According to r2SCAN+rVV10 with independent particles and HSE06's gap, Ag3TaTe2Se2 [Cmm2] has a spread of the onset of absorption between polarisations of 0.20 eV, an electronic permittivity by independent particles of 6.75, a limiting solar efficiency of a film 500 nm thick of 9.2 % and an absorption coefficient at 589 nm of 0.00 per μm. At the r2SCAN+U with independent particles and r2SCAN+U's gap level, Gd3CuO6 [No. 2] shows a spread of the onset of absorption between polarisations of 0.11 eV, an electronic permittivity by independent particles of 6.18, an absorption coefficient at 589 nm of 18.77 per μm and a limiting solar efficiency of a film 50 nm thick of 12.7 %. According to r2SCAN with independent particles and HSE06's gap, ordered InTe0.5S0.5 [No. 156] has a spread of the onset of absorption between polarisations of 0.00 eV, an electronic permittivity by independent particles of 7.14, a limiting solar efficiency of a film 500 nm thick of 10.5 % and an absorption coefficient at 589 nm of 6.38 per μm. At the r2SCAN with independent particles and HSE06's gap level, orthorhombic Zr3N4 shows a spread of the onset of absorption between polarisations of 0.23 eV, an electronic permittivity by independent particles of 8.81, a limiting solar efficiency of a film 500 nm thick of 17.5 % and an absorption coefficient at 589 nm of 0.37 per μm. At the r2SCAN with independent particles and r2SCAN's gap level, La2Fe2Se5 [No. 36] (gap: own, wavelength: 589, thickness: 500) shows a spread of the onset of absorption between polarisations of 0.37 eV, an absorption coefficient at 589 nm of 17.89 per μm, a limiting solar efficiency of a film 500 nm thick of 13.2 % and an electronic permittivity by independent particles of 14.55. According to r2SCAN+U with independent particles and r2SCAN+U's gap, ScVO3 [No. 73] has a spread of the onset of absorption between polarisations of 0.19 eV, an electronic permittivity by independent particles of 5.06, an absorption coefficient at 589 nm of 3.19 per μm and a limiting solar efficiency of a film 30 nm thick of 3.24 %. According to r2SCAN with independent particles and r2SCAN's gap, CaMnO3 [No. 62] (gap: own, wavelength: 589, thickness: 30) has a spread of the onset of absorption between polarisations of 0.04 eV, an absorption coefficient at 589 nm of 18.91 per μm, a limiting solar efficiency of a film 30 nm thick of 16.9 % and an electronic permittivity by independent particles of 8.35. At the r2SCAN with independent particles and HSE06's gap level, Ag2HgSiSeS3 [No. 8] (gap: HSE06, wavelength: 589, thickness: 500) shows a spread of the onset of absorption between polarisations of 0.38 eV, an absorption coefficient at 589 nm of 3.86 per μm, a limiting solar efficiency of a film 500 nm thick of 23.4 % and an electronic permittivity by independent particles of 6.67. According to r2SCAN with independent particles and HSE06's gap, Ba2Si3O8 [No. 14] (gap: HSE06, wavelength: 589, thickness: 500) has a spread of the onset of absorption between polarisations of 0.84 eV, an absorption coefficient at 589 nm of 0.00 per μm, a limiting solar efficiency of a film 500 nm thick of 0.0 %, an electronic permittivity by independent particles of 2.63 and a Abbe number of 68.3. According to r2SCAN+U with independent particles and r2SCAN+U's gap, AgCu6VMo5O24 [P1] has a spread of the onset of absorption between polarisations of 0.30 eV, an electronic permittivity by independent particles of 5.04, an absorption coefficient at 589 nm of 0.48 per μm and a limiting solar efficiency of a film 30 nm thick of 2.74 %. According to r2SCAN with independent particles and HSE06's gap, ordered BeTe0.6Se0.4 [No. 5] (gap: HSE06, wavelength: 292, thickness: 500) has a spread of the onset of absorption between polarisations of 0.28 eV, an absorption coefficient at 292 nm of 1.83 per μm, a limiting solar efficiency of a film 500 nm thick of 0.2 %, an electronic permittivity by independent particles of 6.40 and a Abbe number of 17.6. At the r2SCAN+U with independent particles and r2SCAN+U's gap level, distorted infinite-layer CaFeO2 (gap: own, wavelength: 589, thickness: 500) shows a spread of the onset of absorption between polarisations of 0.87 eV, an absorption coefficient at 589 nm of 0.00 per μm, a limiting solar efficiency of a film 500 nm thick of 13.2 % and an electronic permittivity by independent particles of 4.58. According to r2SCAN with independent particles and HSE06's gap, Bi14MoO24 [No. 1] (gap: HSE06, wavelength: 589, thickness: 500) has a spread of the onset of absorption between polarisations of 0.03 eV, an absorption coefficient at 589 nm of 0.00 per μm, a limiting solar efficiency of a film 500 nm thick of 0.0 %, an electronic permittivity by independent particles of 5.08 and a Abbe number of 19.3. At the r2SCAN with independent particles and HSE06's gap level, TeSe5 [C2] shows a spread of the onset of absorption between polarisations of 0.27 eV, an electronic permittivity by independent particles of 18.72, a limiting solar efficiency of a film 500 nm thick of 29.4 % and an absorption coefficient at 589 nm of 35.31 per μm. According to r2SCAN+U with independent particles and r2SCAN+U's gap, quadruple perovskite NdCu3Fe4O12 has a spread of the onset of absorption between polarisations of 0.00 eV, an electronic permittivity by independent particles of 10.77 and an absorption coefficient at 589 nm of 24.96 per μm. According to r2SCAN with independent particles and HSEsol's gap, CdZn2Te3 [No. 9] (gap: own, wavelength: 589, thickness: 500) has a spread of the onset of absorption between polarisations of 0.01 eV, an absorption coefficient at 589 nm of 2.21 per μm, a limiting solar efficiency of a film 500 nm thick of 22.1 % and an electronic permittivity by independent particles of 7.49. At the r2SCAN with independent particles and HSE06's gap level, MgCN2 [No. 166] shows a spread of the onset of absorption between polarisations of 0.09 eV, an electronic permittivity by independent particles of 3.52, a limiting solar efficiency of a film 500 nm thick of 0.0 % and an absorption coefficient at 589 nm of 0.00 per μm. At the r2SCAN with independent particles and HSE06's gap level, CaMg2N2 [No. 164] (gap: HSE06, wavelength: 405, thickness: 500) shows a spread of the onset of absorption between polarisations of 0.08 eV, an absorption coefficient at 405 nm of 0.00 per μm, a limiting solar efficiency of a film 500 nm thick of 2.2 %, an electronic permittivity by independent particles of 4.85 and a Abbe number of 15.1. According to r2SCAN+U with independent particles and r2SCAN+U's gap, Fe7Ti3O15 [No. 9] has a spread of the onset of absorption between polarisations of 0.29 eV, an electronic permittivity by independent particles of 6.44, an absorption coefficient at 589 nm of 2.97 per μm and a limiting solar efficiency of a film 50 nm thick of 7.5 %. According to r2SCAN+rVV10 with independent particles and HSE06's gap, KCuS [No. 62] (gap: HSE06, wavelength: 589, thickness: 500) has a spread of the onset of absorption between polarisations of 0.77 eV, an absorption coefficient at 589 nm of 0.00 per μm, a limiting solar efficiency of a film 500 nm thick of 4.8 %, an electronic permittivity by independent particles of 3.78 and a Abbe number of 8.3. At the r2SCAN+D4 with independent particles and HSE06's gap level, orthorhombic SiAs2 [No. 55] shows a spread of the onset of absorption between polarisations of 0.51 eV, a limiting solar efficiency of a film 500 nm thick of 21.3 %, an electronic permittivity by independent particles of 10.43 and an absorption coefficient at 589 nm of 2.55 per μm. At the r2SCAN with independent particles and HSE06's gap level, Sr3Si2As4 [No. 15] (gap: HSE06, wavelength: 589, thickness: 500) shows a spread of the onset of absorption between polarisations of 0.13 eV, an absorption coefficient at 589 nm of 5.84 per μm, a limiting solar efficiency of a film 500 nm thick of 19.0 % and an electronic permittivity by independent particles of 8.46. At the r2SCAN with independent particles and HSE06's gap level, LaOSe [No. 64] shows a spread of the onset of absorption between polarisations of 1.38 eV, an electronic permittivity by independent particles of 6.56, a limiting solar efficiency of a film 500 nm thick of 7.7 % and an absorption coefficient at 589 nm of 0.00 per μm. At the r2SCAN with independent particles and HSE06's gap level, Cu2CdO4 [No. 88] shows a spread of the onset of absorption between polarisations of 0.01 eV, an electronic permittivity by independent particles of 7.82, a limiting solar efficiency of a film 500 nm thick of 20.4 % and an absorption coefficient at 589 nm of 3.09 per μm.